At the HSE06 level, half-Heusler TiRhSb in F-43m shows a theoretical band gap of 1.48 eV.
According to PBEsol+DMFT at 600 K with a fixed double counting, paramagnetic, TiMnSi in Pnma (double counting: fixed, bands: pbesol, kelvin: 600) has a paramagnet's gap by DMFT of 0.0 eV, a paramagnet's largest lasting local moment along one axis by DMFT of 1.70 μB and a largest instantaneous local moment along one axis by DMFT of 2.52 μB.
At the r2SCAN level, orthorhombic dichromium nitride in #58 shows a net magnetic moment of 0.00 μB/atom.
At the r2SCAN level, rhombohedral Fe₃Ta in #166 shows a volume of 13.0 Å³/atom.
According to the learned potential PET-MAD, at its own relaxed structure and not DFT's, hexagonal YGe₂N₃ in #182 has a volume in a learned potential, at its own relaxed structure of 14.11 Å³ per atom, a formation energy in a learned potential, at its own relaxed structures of -0.722 eV per atom and an energy above rivals in a learned potential, at its own relaxed structures of 29 meV per atom.
At the r²SCAN+rVV10 level, Sn2NbSiS6 in P21 shows a density of 3.88 g/cm³, an energy above competing phases of 48 meV/atom, a cohesive energy of 4.47 eV/atom and a states at Fermi level of 0.30 per eV per atom.
According to HSE06, monoclinic Sn₂Pb₂RbCs₃ in #5 has a theoretical least direct gap of 1.30 eV.
According to r2SCAN, tetragonal Hf₂PdO₅ in #127 has a formation energy of -2.68 eV/atom.
According to r2SCAN, Ba2Fe3CdAs4 in P4/nmm has a volume of 22.7 Å³/atom.
According to r²SCAN+rVV10, orthorhombic Ti₂OSe₂ in #62 has a largest atomic moment of 0.65 μB, a magnetisation of 0.06 T, a size of the spin polarisation at Fermi level of 10 % and a lead of parallel spins over the best other order of -10 meV per magnetic atom.
At the r2SCAN level, the (101) surface of HfWSi in Pnma shows a surface energy of 2.56 J/m2.
According to r²SCAN+U, hexagonal ScMnO₃ in #185 has a theoretical least direct gap of 1.36 eV.
According to r2SCAN, tetragonal Rh₂CoFe₆ in #139 has a density of 8.91 g/cm³, an energy above competing phases of 10 meV/atom, a cohesive energy of 5.02 eV/atom and a states at Fermi level of 0.45 per eV per atom.
According to r²SCAN+rVV10, monoclinic Sn₂SbO₆ in #5 has a volume of 12.3 Å³/atom.
According to HSE06, Zn4SbAsI2 in I-4 has a formation energy of -0.38 eV/atom.
At the r2SCAN level, hexagonal Zn₂O in #186 shows a formation energy of -0.86 eV/atom.
According to r2SCAN, monoclinic Au₂YO₄ in #15 has a bulk modulus of 159 GPa.
At the r2SCAN level, Cr5B in P-3m1 shows a volume of 11.2 Å³/atom.
According to r²SCAN+rVV10, hexagonal CoMo₂As₃ in #194 has a formation energy of -0.28 eV/atom.
At the r2SCAN level, Ba4IrO6(O2) in C2/m shows a largest atomic moment of 1.15 μB, a magnetisation of 0.00 T and a lead of parallel spins over the best other order of -16 meV per magnetic atom.
At the r2SCAN level, hexagonal TiZr₆LiB₁₆ in #191 shows a net magnetic moment of 0.00 μB/atom.
According to r²SCAN+rVV10, triclinic In₂SbTe₅ in #1 (remark: the magnetic order is undecided) has a net magnetic moment of 0.02 μB/atom.
At the r²SCAN+U level, orthorhombic perovskite calcium manganite shows a largest altermagnetic splitting of 0.19 eV, a mean altermagnetic splitting of 0.028 eV and a lead of the best altermagnetic order over the best other of 0.5 meV per magnetic atom.
According to r2SCAN, cubic CuRu₂Mo in #225 has a volume of 13.7 Å³/atom.
According to r²SCAN+U, tetragonal CoZnO₂ in #115 has a formation energy of -1.46 eV/atom.
According to r2SCAN, CuBS2 in R-3m has a volume of 14.2 Å³/atom.
At the r2SCAN level, orthorhombic Ga₃ScN₄ in #36 shows a volume of 11.6 Å³/atom.
At the PBEsol level, cubic Ga₃Ni₅Sc₈ in #221 shows a formation energy of -0.54 eV/atom.
At the PBEsol level, rhombohedral Ni₂FeAc(0001) in #166 shows a surface energy of 1.38 J/m2.
At the r2SCAN level, monoclinic Nb₂MgSi in #12 shows a density of 5.51 g/cm³, an energy above competing phases of 64 meV/atom, a cohesive energy of 5.24 eV/atom and a states at Fermi level of 0.57 per eV per atom.
At the PBEsol level, tetragonal Cr₈Th₃LaSi₈(113) in #123 shows a surface energy of 1.78 J/m2.
According to r2SCAN, Li2CdGe in Fm-3m has a volume of 16.2 Å³/atom.